Formula	Space group	Case	Theory	Result
Ti2NCl	P-3m1	(10-10) surface, 5.3 Å film	PBEsol	electron affinity (EA) 3.36 eV
rhombohedral GaInS3(10-10) slab	R32, rhombohedral	7.4 Å film	PBE	surface energy σ -0.03 J m-2